| compound | case | functional | remark | enthalpy of reaction at 298 K [eV] |
|---|---|---|---|---|
| reaction of W(CH3)6 gas with 12 N2O gas to form solid tungsten, 6 CO2(g), 9 H2(g) and 12 N2(g) | - | CCSD(T) with measured sublimation enthalpies | - | -37.74 |
| the reaction MoI4(g) + 10/3 SiH3N(CH3)2(g) → MoSi2(s) + 4/3 SiI3N(CH3)2(g) + 2 CH3NCH2(g) + 6 H2(g) | - | CCSD(T) with measured sublimation enthalpies and rev-vdW-DF2's formation energy of the solid | - | -2.22 |
| reaction Ti(N(CH3)2)2Cl2(g) + 2 Al(CH3)3(g) + 3/2 H2(g) → TiAl(s) + Al(CH3)Cl2(g) + 2 CH3NCH2(g) + 5 CH4(g) | - | CCSD(T) with measured sublimation enthalpies and rev-vdW-DF2's formation energy of the solid | - | -0.38 |
| the reaction 1/2 [ScBr3]2(g) + 15/2 SiH2I2(g) → ScSi(s) + 5 SiHI3(g) + 3/2 SiBr2(g) + 5 H2(g) | - | CCSD(T) with measured sublimation enthalpies and rev-vdW-DF2's formation energy of the solid | - | 3.41 |
| reaction NiCp(NO)(g) + 5 H2O(g) → Ni(s) + 5 CO(g) + 15/2 H2(g) + NO(g) | - | ωB97M-V with measured sublimation enthalpies | this method missed its lab check | 5.05 |
| reaction 2 Ni(EtCp)2(g) + 9/2 [AlH(CH3)2]2(g) → Ni2Al3(s) + 6 Al(CH3)3(g) + 4 cyclo[C(CHCH3)CHCHCHCH](g) + 13/2 H2(g) | - | ωB97M(2) with measured sublimation enthalpies and rev-vdW-DF2's formation energy of the solid | the same calculation in ωB97M-V missed its lab check | 4.76 |
| reaction 3 Rh(Me-amd)(CO)2(g) + 2 Si2H6(g) → Rh3Si4(s) + 3 CH3NCCH2(g) + 3 HCN(g) + 6 CO(g) + 21/2 H2(g) | Me-amd: N,N'-dimethylacetamidinate | ωB97M-V with measured sublimation enthalpies and rev-vdW-DF2's formation energy of the solid | this method missed its lab check | 3.15 |
| the reaction MoO2I2(g) + 7/3 BH3(g) → Mo(s) + 1/3 BI3(g) + 2 BH2OH(g) + HI(g) | - | ωB97M-V with measured sublimation enthalpies | this method missed its lab check | -4.48 |